Calculated properties

We ran HSE06 on r²SCAN geometries on an O atom (neighbours In at 2.08 Å (which has 6 O), In at 2.15 Å (4 O), In at 2.15 Å (5 O), In at 2.57 Å (5 O); 3.49 Å from the defect) at an O vacancy (charge 0; the missing O was bonded to 4 In; nearest metals In at 1.9 Å, In at 2.2 Å, In at 2.6 Å, In at 2.7 Å and Zn at 3.2 Å) in In-Ga-Zn oxide (amorphous, 2:1:1 metal atomic ratio) (remark: such values missed their lab check; a learned potential made the glass) and found that its quadrupole coupling C_Q of ¹⁷O is -2.67 MHz and its field-gradient asymmetry η is 0.41.
When an O atom (bonded to 3 Ga; to 4 Ga without the defect; 2.87 Å from the defect) at an O vacancy holding one H (charge -1; as H on metal; the missing O was bonded to 3 Ga; nearest metals Ga at 1.3 Å, Ga at 1.6 Å, Ga at 2.6 Å, Ga at 3.5 Å and Ga at 3.5 Å) in a-Ga2O3 is calculated with LAK on r²SCAN geometries (remark: such values missed their lab check; a learned potential made the glass; metals trap two of the electrons, and in HSE06 such forms are almost never as stable as charge +1), the quadrupole coupling C_Q of ¹⁷O is 4.58 MHz.
We ran r2SCAN meta-GGA on an O atom (bonded to 2 In, 1 Ga and 1 Zn; 2.84 Å from the defect) at an O vacancy holding two H (charge 0; as two H on metals; the missing O was bonded to 2 Ga and 1 Zn; nearest metals Ga at 1.9 Å, Zn at 2.1 Å, Ga at 2.2 Å, In at 3.4 Å and Ga at 3.7 Å) in amorphous InGaZnO4 of low density (5.24 g/cm³) (remark: such values missed their lab check; a learned potential made the glass) and found that its quadrupole coupling C_Q of ¹⁷O is -1.87 MHz and its field-gradient asymmetry η is 0.14.
We ran r²SCAN with semicore states on an O atom (bonded to 1 In and 2 Zn at 1.97 to 2.05 Å) in amorphous In-Zn-O with In:Zn = 1:2 (defect-free quenched configuration #2) (remark: such values missed their lab check; a learned potential made the glass; the sign means little, as η is near 1) and found that its quadrupole coupling C_Q of ¹⁷O is -3.34 MHz.
We ran HSE06 on r²SCAN geometries on an O atom (bonded to 1 Ga and 3 Zn; 2.97 Å from the defect) at an O vacancy holding one H (charge +1; as H on metal; the missing O was bonded to 1 Ga and 3 Zn; nearest metals Zn at 1.8 Å, Zn at 1.9 Å, Zn at 2.3 Å, Ga at 2.8 Å and Zn at 3.3 Å) in In-Ga-Zn oxide (amorphous, 1:3:6 metal atomic ratio) (remark: such values missed their lab check; a learned potential made the glass) and found that its quadrupole coupling C_Q of ¹⁷O is 3.35 MHz.
We ran r2SCAN meta-GGA on an O atom (bonded to 3 Ga; 3.92 Å from the defect) at interstitial H (charge +1; as a hydroxyl; nearest metals Ga at 2.4 Å, Ga at 2.5 Å, In at 2.6 Å, In at 2.9 Å and In at 3.1 Å) in amorphous In-Ga-O with In:Ga = 1:2 (remark: such values missed their lab check; a learned potential made the glass) and found that its quadrupole coupling C_Q of ¹⁷O is 4.43 MHz and its field-gradient asymmetry η is 0.80.
When an O atom (bonded to 3 In and 1 Ga; 3.03 Å from the defect) at an O vacancy (charge 0; the missing O was bonded to 3 In; nearest metals In at 1.9 Å, In at 1.9 Å, In at 2.0 Å, Ga at 3.5 Å and In at 3.8 Å) in amorphous In-Ga-Zn oxide (In:Ga:Zn = 3:1:1) is calculated with LAK on r²SCAN geometries (remark: such values missed their lab check; a learned potential made the glass), the quadrupole coupling C_Q of ¹⁷O is -2.59 MHz.
We ran LAK on r²SCAN geometries on an O atom (bonded to 2 In and 1 Ga; 2.83 Å from the defect) at an O vacancy holding two H (charge 0; as two H on metals; the missing O was bonded to 3 In; nearest metals In at 1.7 Å, In at 2.3 Å, In at 2.3 Å, In at 3.1 Å and In at 3.6 Å) in amorphous In-Ga-Zn oxide (In:Ga:Zn = 10:1:1) (remark: such values missed their lab check; a learned potential made the glass) and found that its quadrupole coupling C_Q of ¹⁷O is 6.00 MHz.
We ran LAK on r²SCAN geometries on an O atom (bonded to 2 In and 2 Ga at 1.89 to 2.25 Å) in In-Ga-Zn oxide (amorphous, 1:4:1 metal atomic ratio) (defect-free quenched configuration #2) (remark: such values missed their lab check; a learned potential made the glass) and found that its quadrupole coupling C_Q of ¹⁷O is 1.65 MHz.
We ran HSE06 on r²SCAN geometries on an O atom (bonded to 4 In; 2.96 Å from the defect) at interstitial H (charge -1; as H on metal; nearest metals Ga at 1.8 Å, In at 1.8 Å, Zn at 2.9 Å, In at 3.0 Å and In at 3.3 Å) in In-Ga-Zn oxide (amorphous, 3:1:2 metal atomic ratio) (remark: such values missed their lab check; a learned potential made the glass; usually not the lowest form at this charge) and found that its quadrupole coupling C_Q of ¹⁷O is 1.34 MHz.
We ran HSE06 on r²SCAN geometries on an O atom (of a hydroxyl; neighbours Zn at 2.04 Å (which has 5 O), Zn at 2.10 Å (4 O), In at 2.32 Å (6 O); H at 0.970 Å; 0.97 Å from the defect) at interstitial H (charge +1; as a hydroxyl; nearest metals Zn at 2.4 Å, Zn at 2.4 Å, Zn at 2.4 Å, In at 2.5 Å and In at 2.7 Å) in amorphous In-Zn-O with In:Zn = 1:3 (remark: such values missed their lab check; a learned potential made the glass) and found that its quadrupole coupling C_Q of ¹⁷O is -5.78 MHz and its field-gradient asymmetry η is 0.56.
When an O atom (bonded to 2 In and 1 Zn; to 2 In and 2 Zn without the defect; 2.90 Å from the defect) at interstitial H (charge -1; as H on metal; nearest metals Zn at 1.5 Å, Zn at 1.9 Å, Zn at 2.3 Å, In at 2.7 Å and Zn at 3.3 Å) in amorphous In-Ga-Zn oxide (In:Ga:Zn = 2:1:2) is calculated with r2SCAN meta-GGA (remark: such values missed their lab check; a learned potential made the glass; usually not the lowest form at this charge; includes a lasting rearrangement of the glass), the quadrupole coupling C_Q of ¹⁷O is 3.44 MHz and the field-gradient asymmetry η is 0.44.
We ran r2SCAN meta-GGA on an O atom (bonded to 1 In and 3 Zn; 2.80 Å from the defect) at an O vacancy holding one H (charge +1; as H on metal; the missing O was bonded to 2 Ga and 1 Zn; nearest metals Ga at 1.7 Å, Zn at 1.9 Å, Ga at 2.1 Å, Ga at 2.9 Å and In at 3.5 Å) in In-Ga-Zn oxide (amorphous, 1:3:2 metal atomic ratio) (remark: such values missed their lab check; a learned potential made the glass) and found that its quadrupole coupling C_Q of ¹⁷O is 1.76 MHz and its field-gradient asymmetry η is 0.45.
When an O atom (bonded to 4 In; 3.26 Å from the defect) at interstitial H (charge +1; as a hydroxyl; nearest metals Ga at 2.4 Å, In at 2.7 Å, Ga at 2.8 Å, In at 2.9 Å and In at 3.1 Å) in amorphous In-Ga-O with In:Ga = 1:1 is calculated with HSE06 on r²SCAN geometries (remark: such values missed their lab check; a learned potential made the glass; includes a lasting rearrangement of the glass), the quadrupole coupling C_Q of ¹⁷O is 1.58 MHz.
When an O atom (bonded to 2 In, 1 Ga and 1 Zn at 1.83 to 2.35 Å) in In-Ga-Zn oxide (amorphous, 1:1:4 metal atomic ratio) (defect-free quenched configuration #2) is calculated with HSE06 on r²SCAN geometries (remark: such values missed their lab check; a learned potential made the glass), the quadrupole coupling C_Q of ¹⁷O is -2.68 MHz.
When an O atom (bonded to 4 In; 3.60 Å from the defect) at an O vacancy (charge 0; the missing O was bonded to 4 In; nearest metals In at 2.2 Å, In at 2.2 Å, In at 2.4 Å, In at 2.4 Å and In at 3.1 Å) in amorphous In-Ga-Zn oxide (In:Ga:Zn = 4:2:3) is calculated with LAK on r²SCAN geometries (remark: such values missed their lab check; a learned potential made the glass), the quadrupole coupling C_Q of ¹⁷O is 3.05 MHz.